r2SCAN predicts that SmPdP (No. 194) has a reflectivity at 450 nm of 35 %, a reflectivity at 550 nm of 47 %, a reflectivity at 633 nm of 47 % and a reflectivity at 650 nm of 46 %.
r2SCAN predicts that ScCoSi2 (No. 63) has a mean ε2 over 800–2500 nm (interband only, no Drude term) of 22.
r2SCAN gives Ti4Ta2Nb2Mo (No. 2) a reflectivity at 450 nm of 50 %, a reflectivity at 550 nm of 49 %, a reflectivity at 633 nm of 56 % and a reflectivity at 650 nm of 57 %.
r2SCAN gives 193Ir Mössbauer spectroscopy of Y2NiIrGa4 (No. 38) a δIS (Ir, rel. to Ir metal) of 0.46 mm/s.
r2SCAN gives K5WO6 (No. 12) an EFG tensor eigenvalue Vzz for W of -1.27 ×10²¹ V/m² and an asymmetry parameter η of the W EFG tensor of 0.35.
r2SCAN predicts that Y6SeO12 (No. 148) has a shear modulus of 74.2 GPa, a Young's modulus of elasticity of 192 GPa, a Poisson's coefficient ν of 0.29, a mass per unit volume of 5.33 g/cc, a bulk modulus (K) of 156 GPa and an AU of 0.07.
r2SCAN predicts that LiBiHfS4 (No. 74) has an E_above_hull of 5 meV atom⁻¹, a cohesive energy Ec of 4.43 eV atom⁻¹, a mass per unit volume of 5.22 g/cc and a heat of formation with spin-orbit effects included of -1.225 eV atom⁻¹.
r2SCAN predicts that CaAl3 (No. 166) has an occupation n_3p per Al atom of 2.4 and a mean energy of the filled aluminum 3p states measured from the Fermi level of -3.41 eV.